Calculated properties

Q: What does r2SCAN give for ZnAuNiY in R3m, #160?
A: The volume is 18 Å³/atom.

Task: estimate the r2SCAN+SOC result for In6Sb3Te2Se in C2/m, #12.
Answer: volume 28 Å³/atom

Q: What does MS0 give for Ag2MgSc3 in P4/mmm, #123?
A: The volume is 21 Å³/atom.

Q: What does r2SCAN give for WNbSi in Pmmn?
A: The volume is 16 Å³/atom.

Q: What does SCAN give for ZnLa3O in Pm-3m?
A: The volume is 25 Å³/atom.

Task: estimate the BEEF-vdW result for YTa2Rh3 in P4/mmm.
Answer: volume 18 Å³/atom

Task: estimate the HISS result for NbZrGe2Sb2 in P4mm, #99.
Answer: volume 20 Å³/atom

Task: estimate the PBEsol result for Sn2Hg3Se2Te3 in R3m, #160.
Answer: volume 27 Å³/atom

Task: estimate the r2SCAN result for InCuRhMg in Pmmm, #47.
Answer: volume 16 Å³/atom

Q: What does HSE06 give for Al7ZnBa2 in P-4m2, #115?
A: The volume is 23 Å³/atom.

Q: What does TM give for ordered Si0.5Sn0.5 in P-6m2, #187?
A: The volume is 27 Å³/atom.

Q: What does HSE12 give for YPd2Al in P63/mmc (at 3 GPa)?
A: The volume is 18 Å³/atom.